DFT results

Crystal; Symmetry; Theory; Remark; ΔEf [eV per atom]
triclinic As2 Pd8 Sn1; P-1; r2SCAN+D3(BJ)-ATM; -; -0.44
hexagonal Ag3 As1 Ca3 Sb2; P-62m; PET-OMat-S (machine-learned potential); -; -0.69
tetragonal Hf1 Sc1 Sn1; P4/nmm; r2SCAN+SOC; doubtful: it includes the strain energy of another functional's geometry; -0.57
MgCo4Ga3; R-3m; r²SCAN; -; -0.13